Calculations on a neutral B interstitial in CaLa2Bi9 (space group P4/mmm) (24-atom cell, from the pure elements) with r²SCAN yield a formation energy E_f of 2.39 eV.
With HSE, we obtain for NaBaSr3Ta3O12 (space group No. 166) a mass density of 7.072 g/cm3, a mean nearest-neighbour distance of 2.140 angstrom, a cell length a of 11.59 angstrom, a c-axis length of 7.009 angstrom, an average distance d_avg from Ba to the 12 nearest atoms of 2.912 angstrom and an average distance d_avg from Sr to the 12 nearest atoms of 2.880 angstrom.